TlInHfF6 [P4_2nm] / r2SCAN meta-GGA / formation energy: -3.09 eV/atom
monoclinic Bi(SO$_3$)F [#11] / r2SCAN meta-GGA / quadrupole coupling size (S): 36.1 MHz / highest NQR line (S): 18.1 MHz / field gradient Vzz (F): 10.9 ×10²¹ V/m² / field gradient's asymmetry (F): 0.05
Y3InN [P63/mmc] / r2SCAN meta-GGA (remark: metallic, and in good metals electrons carry most of the heat) / bulk over shear modulus: 1.52 / longitudinal sound speed: 4.85 km/s / transverse sound speed: 2.88 km/s / mean sound speed: 3.19 km/s / Debye temperature: 333 K / minimum lattice thermal conductivity: 0.73 W/(m K)
rhombohedral La$_8$CSe$_4$S$_3$ [#166] / r²SCAN+rVV10 / field gradient Vzz (C): 0.06 ×10²¹ V/m² / field gradient's asymmetry (C): 0.00 / field gradient Vzz (S): -0.24 ×10²¹ V/m² / field gradient's asymmetry (S): 0.95 / quadrupole coupling size (S): 0.394 MHz / highest NQR line (S): 0.225 MHz